Computed values

- zirconium carbide, slab cut parallel to the (001) plane, ca. 12 Å thick, outermost zirconium exchanged for niobium: DFT (PBEsol) work function 3.91 eV
- Ge₂Si₇C₃ (Cm): rSCAN computed gap between filled and empty levels 0.000 eV
- beta-tin, (110)-oriented surface, 16.5 Å slab: DFT-LDA (remark: doubtful: it includes the strain energy of another functional's geometry) surface energy 0.74 J/m² [expt.: Sn (I41/amd): mean surface energy = 0.685 J/m² (at the melting point)]
- Cd₃Ga₂O₆ (Cm), neutral copper at an interstitial site, 33-atom supercell, referenced to the pure elements: DFT (PBEsol) formation energy 0.15 eV
- alpha-Al2O3 (R-3c), (10-11) surface, 4.0 Å film: r2SCAN+D3(BJ) electron affinity 3.13 eV [expt.: Al2O3 (phase not stated): electron affinity = 1 eV]
- ordered Hf₀.₅Zr₀.₅N (P-6m2): DFT-LDA volume 11.4 Å³ per atom
- RuCuAl4 (R-3m), (11-20) surface, 4.1 Å film: revPBE work function 4.03 eV
- Mg5ZnS6 (Cmmm), neutral S vacancy (site 2 of 4), 24-atom cell, from the pure elements: DFT-LDA (remark: doubtful: it includes the strain energy of another functional's geometry) formation energy 3.83 eV
- tetragonal γ-lithium aluminate, (001)-oriented surface, 6.3 Å slab: DFT (PBEsol) computed band gap 3.86 eV
- W₂MoSi₆ (C222), (001)-oriented surface, 6.6 Å slab: hybrid DFT (HSE06) work function 4.42 eV
- Ti₃C₂Si MAX phase, carbon-site phosphorus, substitution level 1/16: MACE-MPA-0 (machine-learned potential) substitution energy 1.16 eV
- Ag₂TaNbO₆ (R-3), neutral niobium antisite on the tantalum site, 40-atom supercell, referenced to the pure elements: DFT-LDA (remark: doubtful: it includes the strain energy of another functional's geometry) formation energy 0.57 eV
- LiCdC12 (P6/mmm), Pb substituting for Cd, 1 in 4: DFT (PBE) density of states within about 0.4 eV of the Fermi level 0.214 states/eV per atom
- ordered Ge₀.₅Si₀.₅O₂ (P2₁/c), (010)-oriented surface, 8.7 Å slab: DFT (r2SCAN) surface energy 1.23 J/m²
- vanadium diselenide (P-3m1): PBE+D3(BJ) volume 18.8 Å³ per atom
- antimony selenide (Pnma), 2D form, 1-layer slab: HSE06@PBE electron affinity 4.12 eV [expt.: Sb2Se3 (Pnma): electron affinity = 4.15 eV]